Simulation summary

Q: What does r²SCAN give for HfTi5C4 (space group C2/m)?
A: The width of the photon-energy interval showing hyperbolic behaviour is 0.00 eV, the chroma √(a*² + b*²) is 2, the lightness L* is 72, the redness (a*) is -1, the b* (yellowness/blueness) is 2 and the minimum plasma frequency over polarization directions is 1.77 eV.

Q: What does r2SCAN+rVV10, harmonic give for Ag2CuSbTe4 (space group I-42m) (element: Te)?
A: The RMS displacement of Te along one axis at 298 K (r2SCAN) is 0.145 Å.

Task: estimate the r2SCAN+U result for Mn2CrSbO6 (space group R3).
Answer: magnetization M 0.0 μB per atom

Task: estimate the r²SCAN result for YMg2In3 (space group P4/mmm).
Answer: crystal density 5.58 g/cm3, decomposition energy ΔE_d (compound minus competing phases) 42 meV atom⁻¹ and density of states at the Fermi energy 0.46 per eV per atom